Q: What does HSE06 give for rhombohedral ZnNiAgLa (space group R3m)?
A: The DOS near EF (about ±0.2 eV) is 0.514 states/eV per atom and the ⟨vF⟩ is 5.307 10⁵ m/s.

Q: What does HISS give for orthorhombic InAgSe (space group Cmcm) (lattice fixed to that of KInSe)?
A: The DOS near EF (about ±0.2 eV) is 0.187 states/eV per atom.

Task: estimate the TM result for orthorhombic Zn₂Nb (space group Immm) (lattice fixed to that of NbPd₂) (remark: doubtful: the cell isn't fully relaxed).
Answer: DOS near EF (about ±0.2 eV) 0.992 states/eV per atom and ⟨vF⟩ 2.970 10⁵ m/s

Q: What does LDA give for hexagonal VZr₂HfN₄ (space group P6̄m2)?
A: The DOS near EF (about ±0.2 eV) is 0.495 states/eV per atom.

Task: estimate the rev-vdW-DF2+SOC result for trigonal VSi₂C₃ (space group P3m1).
Answer: DOS near EF (about ±0.2 eV) 0.412 states/eV per atom, maximum local spin moment 0.457 μ_B and largest absolute orbital contribution to an atom's magnetic moment 0.008 μ_B

Task: estimate the HISS result for cubic AlCu₂Ti (space group Fm3̄m) ((001) in-plane biaxial strain of +1.6%, no out-of-plane cell relaxation).
Answer: DOS near EF (about ±0.2 eV) 0.325 states/eV per atom, ⟨vF⟩ 6.743 10⁵ m/s, E(ε) − E(0) 6.356 meV per atom and ⟨σ∥⟩ (tension positive) 4.489 GPa

Task: estimate the r²SCAN result for hexagonal Cu₃Ir₂Pt (space group P6̄m2) (lattice fixed to that of PtNi₂Cu₃).
Answer: DOS near EF (about ±0.2 eV) 0.920 states/eV per atom

Task: estimate the r2SCAN+rVV10 result for trigonal Sb₃AlN₃P (space group P3m1).
Answer: DOS near EF (about ±0.2 eV) 0.144 states/eV per atom

Task: estimate the HSE06 result for Sr2CuO4 (space group I4/mmm) (at 4 GPa).
Answer: DOS near EF (about ±0.2 eV) 0.091 states/eV per atom

Q: What does r2SCAN+D3(BJ) give for 1T-titanium(IV) selenide (under uniaxial strain of +1.2% in the [11̄00] direction)?
A: The DOS near EF (about ±0.2 eV) is 0.226 states/eV per atom, the ⟨vF⟩ is 3.107 10⁵ m/s, the E(ε) − E(0) is 1.135 meV per atom and the stress along the uniaxial loading direction (positive for tension) is 1.328 GPa.

Q: What does HSE06 give for WP2 (space group C2/m) (+3% uniaxial strain along [100])?
A: The DOS near EF (about ±0.2 eV) is 0.184 states/eV per atom, the E(ε) − E(0) is 16.21 meV per atom and the stress along the uniaxial loading direction (positive for tension) is 11.68 GPa.

Q: What does r2SCAN+rVV10 give for Hf2MnVPt4 (space group Cmmm) (on the lattice of Mo2MnVPt4)?
A: The DOS near EF (about ±0.2 eV) is 0.528 states/eV per atom, the degree of spin polarisation around EF is -19.41 % and the maximum local spin moment is 3.649 μ_B.

Task: estimate the HSE06 result for Hf2MoPt (space group P4/mmm).
Answer: DOS near EF (about ±0.2 eV) 0.518 states/eV per atom and ⟨vF⟩ 5.204 10⁵ m/s

Task: estimate the r2SCAN+rVV10 result for TaPd2In (space group P4/mmm).
Answer: DOS near EF (about ±0.2 eV) 0.631 states/eV per atom and ⟨vF⟩ 5.111 10⁵ m/s

Task: estimate the SCAN result for Sc2CSb (space group P63/mmc).
Answer: DOS near EF (about ±0.2 eV) 0.285 states/eV per atom

Q: What does PBEsol+SOC give for cubic Ag₅Eu (space group F4̄3m)?
A: The DOS near EF (about ±0.2 eV) is 1.145 states/eV per atom, the maximum local spin moment is 6.507 μ_B and the largest absolute orbital contribution to an atom's magnetic moment is 0.415 μ_B.

Q: What does r²SCAN give for tetragonal In₃Lu₂La (space group P4/mmm)?
A: The DOS near EF (about ±0.2 eV) is 0.530 states/eV per atom, the shear modulus (VRH average) is 27.08 GPa, the Hill-averaged Young's modulus is 70.70 GPa, the C11 is 71.91 GPa, the C12 is 55.56 GPa and the C13 is 51.66 GPa.

Q: What does LDA give for monoclinic LiTa₂ (space group P2₁/m)?
A: The DOS near EF (about ±0.2 eV) is 0.935 states/eV per atom.

Q: What does r²SCAN give for rhombohedral BaIrF₆ (barium hexafluoroiridate(IV)) (space group R3̄m)?
A: The DOS near EF (about ±0.2 eV) is 0.695 states/eV per atom, the degree of spin polarisation around EF is -99.97 % and the maximum local spin moment is 0.573 μ_B.

Task: estimate the LDA result for tetragonal Ga₆PdLa (space group P4/mmm) (remark: doubtful).
Answer: DOS near EF (about ±0.2 eV) 0.304 states/eV per atom

Q: What does HSE06 give for cubic Laves phase Cr₂Nb ((001)-plane biaxial strain: +1%)?
A: The DOS near EF (about ±0.2 eV) is 0.569 states/eV per atom, the E(ε) − E(0) is 0.852 meV per atom and the ⟨σ∥⟩ (tension positive) is -0.329 GPa.

Q: What does vdW-DF3-opt2 give for tetragonal Cu₅YAs (space group P4/mmm)?
A: The DOS near EF (about ±0.2 eV) is 0.437 states/eV per atom.

Task: estimate the r²SCAN result for hexagonal AgNi₆Sb (space group P6̄m2) (lattice fixed to that of Ni₆InSb).
Answer: DOS near EF (about ±0.2 eV) 1.008 states/eV per atom, degree of spin polarisation around EF -57.31 % and maximum local spin moment 0.463 μ_B

Task: estimate the r²SCAN result for rhombohedral VTe₂ (vanadium(IV) telluride) (space group R3m).
Answer: DOS near EF (about ±0.2 eV) 0.195 states/eV per atom, ⟨vF⟩ 1.785 10⁵ m/s, degree of spin polarisation around EF 78.26 % and maximum local spin moment 1.284 μ_B

Task: estimate the HSE12 result for tetragonal Fe₃WSi₂ (space group P4/mmm) (under uniaxial strain of +1.5% in the [100] direction).
Answer: DOS near EF (about ±0.2 eV) 0.240 states/eV per atom, E(ε) − E(0) 3.273 meV per atom and stress along the uniaxial loading direction (positive for tension) 6.976 GPa

Task: estimate the r²SCAN result for rhombohedral Sc₂TeS (space group R3̄m) (lattice fixed to that of Y₂TeS).
Answer: DOS near EF (about ±0.2 eV) 0.533 states/eV per atom, ⟨vF⟩ 2.344 10⁵ m/s, Drude plasma energy ħω_p averaged over directions 1.606 eV, free-carrier plasma energy in the ab plane 1.902 eV, ρ0λ averaged over transport directions 65.50 10⁻¹⁶ Ω m² and basal-plane ρλ 46.83 10⁻¹⁶ Ω m²

Q: What does r2SCAN+SOC give for orthorhombic AgPt (space group Pmmn)?
A: The DOS near EF (about ±0.2 eV) is 0.393 states/eV per atom and the ⟨vF⟩ is 7.554 10⁵ m/s.

Task: estimate the vdW-DF result for rhombohedral AlGeTe₂ (space group R3̄m).
Answer: DOS near EF (about ±0.2 eV) 0.413 states/eV per atom and ⟨vF⟩ 7.042 10⁵ m/s

Task: estimate the PBEsol result for Ta2V3Mo (space group R-3m).
Answer: DOS near EF (about ±0.2 eV) 0.594 states/eV per atom, shear modulus (VRH average) 81.57 GPa, Hill-averaged Young's modulus 218.3 GPa, C11 324.9 GPa, C12 169.9 GPa and C13 172.3 GPa

Q: What does HSE06 give for monoclinic Ta₄CO (space group C2/m)?
A: The DOS near EF (about ±0.2 eV) is 0.344 states/eV per atom.

Task: estimate the WC result for orthorhombic BaAs₂InS₄ (space group I222).
Answer: DOS near EF (about ±0.2 eV) 0.220 states/eV per atom

Task: estimate the PBEsol result for hexagonal GaNi₂Mg (space group P6₃/mmc).
Answer: DOS near EF (about ±0.2 eV) 0.545 states/eV per atom, shear modulus (VRH average) 51.92 GPa, Hill-averaged Young's modulus 133.5 GPa, C11 218.0 GPa, C12 100.8 GPa and C13 55.39 GPa